Computed values

[rev-vdW-DF2] MgYAlGe2 (space group P3m1), As substituting for Ge (next to 1 Al, 3 Mg and 3 Y), 1 in 12 (remark: doubtful): N(E) within ~0.4 eV of EF = 0.184 states/eV per atom
[PBEsol] Al3PdLa3Si2 (space group #157), neutral nitrogen interstitial (N_i), 27-atom supercell: N(E) within ~0.4 eV of EF = 0.457 states/eV per atom
[optB86b-vdW] Ba2IrO4 (space group I4/mmm), Se substituting for O (next to 1 Ir), 1 in 20: N(E) within ~0.4 eV of EF = 0.510 states/eV per atom
[LDA] PdHfGe (space group #186), tin substituting for germanium (SnGe), 1 in every 12 substituted: N(E) within ~0.4 eV of EF = 0.263 states/eV per atom